PBEsol predicts that the (100) surface of Mg2SnSiAs4 in I-4 (12.0 Å film) has an ionization potential of 5.0 eV. HSE06 predicts that P substituting for N (4-fold site) in Ba5NbN4F2 in Amm2 (1 in 16) (remark: doubtful: the average over energy may be far from the value at the Fermi level itself, and can even change the other way) has a density of states within about 0.4 eV of the Fermi level of 0.128 states/eV per atom.